Calculated properties

At the r²SCAN+D3(BJ) level, ordered AlTe0.25Se0.5S0.25 (Pm) shows a mean distance from the Al site to its 4 nearest neighbours of 2.493 Å.

At the HSE level, YIn2AlN4 (Pm) shows a mean distance from the Al site to its 4 nearest neighbours of 1.947 Å.